DFT results

A pair made of zirconium-site silicon and zirconium-site strontium (Si_{Zr}–Sr_{Zr}) in monoclinic zirconium dioxide (in its lowest form at each charge) was studied in DD-r2SCAN (remark: not checked against measurements), where its min eig(Pij), elastic dipole tensor, q = -2, EF − E_VBM = 0 (positive for expansion) equals 16.1 eV, its intermediate principal component of the defect elastic dipole in charge state -2, Fermi energy at the valence-band maximum, positive for a defect that expands the host equals 23.7 eV and its largest principal value of the elastic dipole tensor in charge state -2 with the Fermi level at the VBM (positive for lattice expansion) equals 32.3 eV.

Within DFT (r2SCAN), a pair made of zinc-site aluminum and zinc-site sodium (Al_{Zn}–Na_{Zn}) in zinc oxide (ZnO) (in its lowest form at each charge) (remark: not checked against measurements) is found to have a lowest principal elastic dipole moment at charge 0 (positive sign: defect expands the lattice) of 0.1 eV, an intermediate eigenvalue of the elastic dipole tensor in charge state 0 (positive for lattice expansion) of 1.0 eV and a largest eigenvalue of the defect force-dipole tensor at charge 0 (positive when the defect expands the lattice) of 2.4 eV.

Within hybrid DFT (HSE06), a pair made of silicon-site aluminum and oxygen-site sulfur (Al_{Si}–S_{O}) in α-quartz silica (in its lowest form at each charge) (remark: not checked against measurements) is found to have a min eig(Pij), elastic dipole tensor, q = +1, EF − E_VBM = 0 (positive for expansion) of -11.9 eV, an intermediate principal component of the defect elastic dipole in charge state +1, Fermi energy at the valence-band maximum, positive for a defect that expands the host of 0.8 eV and a largest principal value of the elastic dipole tensor in charge state +1 with the Fermi level at the VBM (positive for lattice expansion) of 10.2 eV.

Within DD-r2SCAN, a pair made of hafnium-site lanthanum and hafnium-site tin (La_{Hf}–Sn_{Hf}) in m-hafnia (in its lowest form at each charge) (remark: not checked against measurements) is found to have a min eig(Pij), elastic dipole tensor, q = -1, EF − E_VBM = 0 (positive for expansion) of 13.5 eV, an intermediate principal component of the defect elastic dipole in charge state -1, Fermi energy at the valence-band maximum, positive for a defect that expands the host of 18.9 eV and a largest principal value of the elastic dipole tensor in charge state -1 with the Fermi level at the VBM (positive for lattice expansion) of 32.0 eV.

Within hybrid DFT (HSE06), Zn on Al's site next to Zn on Al's site in α-Al2O3 in R-3c (in its lowest form at each charge) (remark: the spin is unsure; the supercell may bias an open shell's anisotropy; not checked against measurements) is found to have a min eig(Pij), elastic dipole tensor, q = +1, EF − E_VBM = 0 (positive for expansion) of 10.9 eV, an intermediate principal component of the defect elastic dipole in charge state +1, Fermi energy at the valence-band maximum, positive for a defect that expands the host of 13.2 eV and a largest principal value of the elastic dipole tensor in charge state +1 with the Fermi level at the VBM (positive for lattice expansion) of 18.8 eV.

Within DD-r2SCAN, Cl on C's site next to Ti on Si's site in 4H-SiC in P63mc (in its lowest form at each charge) (remark: the spin is unsure; not checked against measurements) is found to have a min eig(Pij), elastic dipole tensor, q = +1, EF − E_VBM = 0 (positive for expansion) of 10.6 eV, an intermediate principal component of the defect elastic dipole in charge state +1, Fermi energy at the valence-band maximum, positive for a defect that expands the host of 29.7 eV and a largest principal value of the elastic dipole tensor in charge state +1 with the Fermi level at the VBM (positive for lattice expansion) of 33.4 eV.

Within hybrid DFT (HSE06), a pair made of gallium-site iron and a nitrogen vacancy defect (Fe_{Ga}–v_{N}) in gallium nitride (GaN) (in its lowest form at each charge) (remark: not checked against measurements) is found to have a lowest principal elastic dipole moment at charge 0 (positive sign: defect expands the lattice) of -3.7 eV, an intermediate eigenvalue of the elastic dipole tensor in charge state 0 (positive for lattice expansion) of -1.4 eV and a largest eigenvalue of the defect force-dipole tensor at charge 0 (positive when the defect expands the lattice) of -1.1 eV.

A pair made of oxygen-site fluorine and yttrium-site silicon (F_{O}–Si_{Y}) in cubic yttria in Ia3̄ (in its lowest form at each charge) was studied in DD-r2SCAN (remark: not checked against measurements), where its lowest principal elastic dipole moment at charge 0 (positive sign: defect expands the lattice) equals -10.2 eV, its intermediate eigenvalue of the elastic dipole tensor in charge state 0 (positive for lattice expansion) equals -5.7 eV and its largest eigenvalue of the defect force-dipole tensor at charge 0 (positive when the defect expands the lattice) equals 8.4 eV.

Within DD-r2SCAN, a pair made of zirconium-site aluminum and hafnium-site yttrium (Al_{Zr}–Y_{Hf}) in ordered Hf₀.₅Zr₀.₅O₂ in Pc (an ordered alloy, in its lowest form at each charge) (remark: not checked against measurements) is found to have a lowest principal elastic dipole moment at charge 0 (positive sign: defect expands the lattice) of 4.0 eV, an intermediate eigenvalue of the elastic dipole tensor in charge state 0 (positive for lattice expansion) of 11.1 eV and a largest eigenvalue of the defect force-dipole tensor at charge 0 (positive when the defect expands the lattice) of 12.1 eV.

Se on As's site next to Si on As's site in zinc-blende GaAs in F-43m (in its lowest form at each charge) was studied in DD-r2SCAN, where its lowest principal elastic dipole moment at charge 0 (positive sign: defect expands the lattice) equals 0.9 eV, its intermediate eigenvalue of the elastic dipole tensor in charge state 0 (positive for lattice expansion) equals 1.0 eV and its largest eigenvalue of the defect force-dipole tensor at charge 0 (positive when the defect expands the lattice) equals 1.3 eV.

Within hybrid DFT (HSE06), indium-site palladium (Pd_{In}) in indium phosphide (InP) (in its lowest form at each charge) (remark: the same atoms are lower as another defect; the spin is unsure) is found to have a min eig(Pij), elastic dipole tensor, q = +1, EF − E_VBM = 0 (positive for expansion) of -8.3 eV, an intermediate principal component of the defect elastic dipole in charge state +1, Fermi energy at the valence-band maximum, positive for a defect that expands the host of -3.8 eV and a largest principal value of the elastic dipole tensor in charge state +1 with the Fermi level at the VBM (positive for lattice expansion) of -3.6 eV.